First-principles data

RPBE run on Cl at the Σ3 (112)[1-10] symmetric tilt grain boundary in fcc Cu, 1.6 solute atoms per nm² (remark: the same calculation in r2SCAN missed its lab check) finished: segregation energy at the most stable site, relative to the most stable site in bulk Cu (negative = bound) = -0.55 eV